First-principles data

## CoPt2Zn in I4/mmm, No. 139
r²SCAN results
incompressibility: 200 GPa

## Mg8ZnN6 in P63/mcm, No. 193
r²SCAN results
incompressibility: 121 GPa

## Sm3Sc(HO2)(SeO4)4(OH)3·4H2O in P1, No. 1
r2SCAN+rVV10 results
incompressibility: 54 GPa

## cadmium germanium diphosphide chalcopyrite
r²SCAN results
incompressibility: 74 GPa

## Sc4GeSe3 in I4/mmm, No. 139
r2SCAN+rVV10 results
incompressibility: 88 GPa

## Rb8Ce2GdTaS12 in C2
r2SCAN+rVV10 results
incompressibility: 37 GPa

## Ti2V2Mn3Co in R-3m, No. 166
r²SCAN results
incompressibility: 91 GPa

## FrAc2SbTe2 in P-3m1, No. 164
r2SCAN+D4 results
incompressibility: 32 GPa